Computed values

Crystal & Symmetry & Method & Bandgap calculated with spin–orbit coupling (SOC) [eV] \\
\hline
TaNbNiPd & P4mm & DFT-r2SCAN & 0.00 \\
LaSnH (lanthanum tin hydride) & Cmcm, orthorhombic & DFT-HSE06 & 0.00 \\
Cu-Au-Ga compound Cu$_4$Au$_5$Ga$_2$ & C2/m, monoclinic & DFT-r2SCAN & 0.00 \\
K$_4$Y$_3$ScTe$_8$ (potassium yttrium scandium telluride) & R-3m, rhombohedral & r2SCAN+rVV10 & 1.12 \\